First-principles data

crystal & space group & case & theory & remark & activation volume for migration (positive when the barrier increases with pressure) [Å^3] & strain derivative of the migration barrier for biaxial strain in the (001) plane (tensile positive), minimum over orientations [meV/%] & maximum ∂E_m/∂ε_biax over orientations, (001) plane, tensile strain positive [meV/%] & minimum strain derivative of the migration barrier over orientations, uniaxial stress along [100] (tensile strain positive) [meV/%] & maximum strain derivative of the migration barrier over orientations, uniaxial stress along [100] (tensile strain positive) [meV/%] \\
\hline
rock-salt titanium nitride & Fm-3m, no. 225 & diffusion of Ti-site W via Ti vacancies, path: the lowest for long-range travel & GGA-PBEsol & a rival form or path lies close; not checked against measurements & 7.1 & -404 & -116 & -168 & 71 \\